Crystal & Space group & Case & Method & Result \\
\hline
orthorhombic AuIn$_{4}$ & Ccce & -1% biaxial strain parallel to (010) & r2SCAN & distance from gold to the furthest atom in its first coordination sphere 2.854 angstrom; (010) out-of-plane strain 1.266 % \\
orthorhombic AuSn$_{2}$Zn$_{2}$ & Ccc2 & - & PBE & distance from gold to the furthest atom in its first coordination sphere 2.886 angstrom \\
Pt10AuAlP2 & Pmmm & +1.5% biaxial strain in the (001) plane & PBE & distance from gold to the furthest atom in its first coordination sphere 2.906 angstrom; (001) out-of-plane strain -2.065 % \\
orthorhombic AuSSbSe & Amm2 & under 2 GPa pressure & PBEsol & distance from gold to the furthest atom in its first coordination sphere 2.677 angstrom; relative volume variation -2.675 % \\
Au3Ag2Sn & C2/m & +2.4% biaxial strain in the (001) plane & PBEsol & distance from gold to the furthest atom in its first coordination sphere 3.139 angstrom; (001) out-of-plane strain -2.207 % \\
orthorhombic AuPb$_{2}$Sn$_{2}$ & Ccc2 & +1% biaxial strain parallel to (001) & r2SCAN & distance from gold to the furthest atom in its first coordination sphere 3.026 angstrom; (001) out-of-plane strain -1.561 % \\
monoclinic Au$_{4}$O$_{3}$S$_{3}$ & C2 & +1% biaxial strain parallel to (001) & LDA & distance from gold to the furthest atom in its first coordination sphere 2.337 angstrom; (001) out-of-plane strain -0.854 % \\
Au3Ag5 & Pm & +1% uniaxial strain along [100] & PBEsol & distance from gold to the furthest atom in its first coordination sphere 2.923 angstrom; mean transverse strain ε$_{trans}$ -0.392 % \\
CoAuCu2Sn4 & P2/m & -3% biaxial strain in the (001) plane & PBEsol & distance from gold to the furthest atom in its first coordination sphere 2.775 angstrom; (001) out-of-plane strain 3.662 % \\
orthorhombic Ag$_{9}$AuIn$_{2}$ & Cmmm & +1.2% biaxial strain parallel to (001) & PBE & distance from gold to the furthest atom in its first coordination sphere 3.006 angstrom; (001) out-of-plane strain -1.915 % \\
Au3Ag2In2Sn2 & Imm2 & -0.75% biaxial strain in the (100) plane & PBE & distance from gold to the furthest atom in its first coordination sphere 2.906 angstrom; (100) out-of-plane strain 1.017 % \\
Pd2Au & Cmcm & at 4 GPa & PBEsol & distance from gold to the furthest atom in its first coordination sphere 2.803 angstrom; relative volume variation -1.935 % \\
orthorhombic AuIPSb & Pmc2$_{1}$ & under 1 GPa pressure & PBE+D3(BJ) & distance from gold to the furthest atom in its first coordination sphere 2.859 angstrom; relative volume variation -1.564 % \\
AuCuSn2 & Imm2 & -1% biaxial strain in the (010) plane & PBEsol & distance from gold to the furthest atom in its first coordination sphere 2.894 angstrom; (010) out-of-plane strain 0.770 % \\